Computed values

compound	space group	functional	electronic density of states at the Fermi level N(E_F) [per eV per atom]
Nb2CoAs	No. 11	r2SCAN	0.44